First-principles data

With PET-OMat-S (machine-learned potential), we obtain for RhKCsF6 [P3m1] (+1.5% shear strain between [0001] and [1-100]) (remark: doubtful: it relaxed to a cell whose proportions differ from the given one's by over 8%) an energy relative to the unstrained structure of 0.083 meV atom⁻¹ and a shearing stress (τ) of 0.100 GPa.
With PBEsol+DMFT, we obtain for Sn4AuCo2 [R-3m] a largest screened d-shell local moment in the paramagnetic phase of 0.139 μ_B, an instantaneous d-shell moment (maximum over sites) of 1.347 μ_B and a quasi-particle mass in units of the bare band mass of 1.274.
With HSE, we obtain for UAs2 [Pnma] (+3.6% biaxial strain in the (100) plane, other dimensions held) a DOS near EF (about ±0.4 eV) of 0.114 states/eV per atom, a spin polarization P close to the Fermi level of 36.70 % and a highest spin moment of any atom of 1.939 μ_B. When unstrained UAs2 (P4/nmm) is measured, the ordered moment is 1.61 μB (for U, neutron diffraction).
Calculations on K2Se5 [C2/m] with r²SCAN yield a Debye temperature (elastic) of 179.4 K.
Calculations on Co6MoTi [I4/mmm] with r²SCAN yield a DOS near EF (about ±0.4 eV) of 0.879 states/eV per atom.
With GGA-PBEsol, we obtain for PdCe2Ge [P21/m] a volume per atom of 23 Å³ per atom.
Calculations on GaCu2La [R-3m] with HSE yield a theoretical Eg of 0.0 eV.
With HSE06+D3, we obtain for C13H10N4Te5 [C2] (-1.5% biaxial strain in the (010) plane) a cell length a of 19.17 Å, a cell length b of 6.885 Å, a c-axis lattice parameter of 7.799 Å, a calculated density of 2.977 g/cm3, a mean nearest-neighbour distance of 1.294 Å and a shortest C–neighbor distance in the first coordination shell of 1.081 Å.
With BEEF-vdW, we obtain for Zn2HgBeTe4 [R3m] a bulk modulus of 40 GPa.
With GGA-PBEsol, we obtain for In3Sc4N7 [I4/mmm] a me* of 0.29 m_0.
With GGA-PBEsol, we obtain for Nb3Si2 [P4/mbm] a second-order elastic constant C33 of 304.6 GPa, a second-order elastic constant C44 of 139.0 GPa, a VRH Poisson's ratio of 0.257, an aggregate compressional wave velocity VP of 7.159 km/s, a S-wave velocity of the polycrystalline material of 4.097 km/s and a Debye temperature (elastic) of 542.3 K.
Calculations on Mo2CrNbN4 [P-3m1] with HSE12s yield a theoretical Eg of 0.0 eV.
Calculations on MgGeSe3 [Pnma] with SG4 yield a theoretical Eg of 0.0 eV.
Calculations on ZnMnSr2O2SeS [P3m1] with HSE yield a net spin moment of 0.6 Bohr magnetons per atom.
Calculations on Pt3Nb5 [P-4m2] with PET-MAD-S 1.6 (machine-learned potential) yield a lowest Γ-point phonon frequency excluding acoustic modes (imaginary reported as negative) of 51.54 cm-1.
Calculations on SnTi3 [Pm-3m] with GGA-PBEsol yield a volume per atom of 17 Å³ per atom.
With LDA, we obtain for W3Cu [Immm] (remark: doubtful: it includes the strain energy of another functional's geometry) a heat of formation of 0.4 eV per atom.
With GGA-PBEsol, we obtain for NiPt2Ti3Ge3 [P3m1] a me* of 1.88 m_0.
Calculations on Ge2SSeTe2 [P2] with r²SCAN yield a median energy of optical transitions of 4.075 eV.
Calculations on Ga4InAs4Sb [Cm] with r²SCAN yield a heat of formation of -0.4 eV per atom.
Calculations on GaFe2 [P-3m1] with LDA yield a net spin moment of 1.4 Bohr magnetons per atom.
With HSE, we obtain for Nb6Ta [I4/mmm] (+2.4% biaxial strain in the (001) plane, other dimensions held) (remark: doubtful: the k-mesh, or the interpolation on it, may be too coarse) a DOS near EF (about ±0.2 eV) of 1.219 states/eV per atom.
Calculations on ordered Ta1.5Nb1.5W [Imm2] (at 8 GPa) with PET-OMat-S (machine-learned potential) yield a volume per atom of 17 Å³ per atom.
With GGA-PBEsol, we obtain for LaTaO4 [I41/a] (at 20 GPa) a direction-averaged hole mass mh (harmonic mean) of 2.036 m_0.